- BiAuCl4 in Cmmm: PBE+D3(BJ) (remark: without LO-TO splitting) highest phonon wavenumber at q = 0 (without LO–TO splitting) 269 1/cm
- CdPt2Sr2 in Immm: r2SCAN meta-GGA longest Pt bond length in the first coordination shell 2.804 Å
- ordered Sc0.5In0.5N in R-3m, +3% uniaxial strain along [1-100]: DFT (PBEsol) energy difference ΔE with respect to the unstrained lattice 10.14 meV atom⁻¹, uniaxial stress (+ tensile, − compressive) 8.826 GPa
- HfCdSb2 in P3m1: MACE-MPA-0 (machine-learned potential) elastic stiffness coefficient c11 35.69 GPa, elastic stiffness coefficient c12 40.33 GPa, elastic stiffness coefficient c13 19.01 GPa, elastic stiffness coefficient c33 71.95 GPa, elastic stiffness coefficient c44 6.39 GPa
- Pt3Se4Te2 in C2/m: DFT (PBE) length of lattice vector a 6.739 Å, unit-cell parameter b 11.66 Å, lattice parameter c 5.371 Å, mass density 9.099 g/cm^3, average nearest-neighbor distance 2.582 Å, β angle of the conventional unit cell 91.18 °
- K5PS4Cl2 in Amm2: PET-OMAD-S (machine-learned potential) bulk modulus B 15 GPa
- ordered Ga0.5Al0.5 in Cm, +6.75% shear strain between [001] and [010]: WC DOS near EF (about ±0.2 eV) 0.383 states/eV per atom, energy difference ΔE with respect to the unstrained lattice 5.175 meV atom⁻¹, tangential stress 1.283 GPa
- SnInMn6C2 in P4/mmm: DFT (PBEsol) mass density 8.537 g/cm^3, average nearest-neighbor distance 2.084 Å, length of lattice vector a 5.445 Å, lattice parameter c 3.852 Å, average distance from the In site to its 12 nearest neighbors 2.731 Å
- HfSTe, sheet, +1% biaxial strain in its plane: MS2 energy difference ΔE with respect to the unstrained lattice 0.970 meV atom⁻¹, average in-plane stress (tensile positive) 0.698 N/m
- Sc2InN3 in P-3m1: DFT (PBEsol) E_f -1.32 eV per atom
- ordered Ga0.625Al0.375Se in P3m1: PBE+D3(BJ) length of lattice vector a 3.760 Å, lattice parameter c 32.06 Å, mass density 4.490 g/cm^3, average nearest-neighbor distance 2.468 Å, min. Ga–1NN distance 2.450 Å, longest Ga bond length in the first coordination shell 2.496 Å
- Sn6Cr2Mo in C222: DFT (PBE) (remark: not the ground state) V/N 20.7 Å3/atom
- Sb in Pm-3m, at 3 GPa: LDA+SOC (remark: doubtful) DOS near EF (about ±0.2 eV) 0.459 states/eV per atom
- ordered GaP0.6As0.4 in I-4m2: DFT (PBE) E_f -0.38 eV per atom
- InSc3Y2N6 in C2/m: DFT (PBE) static k value 62.3
- Fe3Co5 in Pmm2, -1.6% biaxial strain in the (010) plane: DFT (PBEsol) (remark: doubtful) longest Co bond length in the first coordination shell 2.433 Å, ε⊥ (normal to the (010) plane) 0.773 %